Simulation summary

Compound & Space group & Method & Remark & Result \\
\hline
As$_{2}$S$_{2}$Se & R3m & r²SCAN+D3(BJ) & doubtful & hole conductivity effective mass (directional harmonic mean) 1.201 mₑ \\
thortveitite-type indium germanate & C2/m & DFT (PBEsol) & - & hole conductivity effective mass (directional harmonic mean) 1.269 mₑ \\
Hf$_{3}$Pt$_{2}$NiGe$_{3}$ & P3m1 & DFT (PBEsol) & - & hole conductivity effective mass (directional harmonic mean) 0.537 mₑ; Hill shear modulus 70.08 GPa; Hill Young's modulus E$_{H}$ 183.5 GPa; single-crystal elastic constant C11 257.7 GPa; single-crystal elastic constant C12 116.1 GPa \\
C6H4ClNO & P21 & DFT-LDA & doubtful & hole conductivity effective mass (directional harmonic mean) 2.560 mₑ \\
La2AgAuO4 & P-1 & r2SCAN meta-GGA & - & hole conductivity effective mass (directional harmonic mean) 0.851 mₑ \\
selenium monosulfide (SeS) & P1 & GLLB-SC & doubtful & hole conductivity effective mass (directional harmonic mean) 0.864 mₑ \\
cesium hexafluoroscandate (Cs$_{3}$ScF$_{6}$) & Fm$\bar{3}$m & PBEsol+U & doubtful & hole conductivity effective mass (directional harmonic mean) 1.740 mₑ \\
LuSeCl & Pmmn & rev-vdW-DF2 & doubtful & hole conductivity effective mass (directional harmonic mean) 0.591 mₑ \\